{"compound": "Bi2TaSbO8", "space_group": "Immm", "method": "r2SCAN", "remark": "doubtful: it includes the strain energy of another functional's geometry", "enthalpy of mixing ΔH_mix from the Cmmm end members BiSbO4 and BiTaO4 [meV per atom]": 17.37}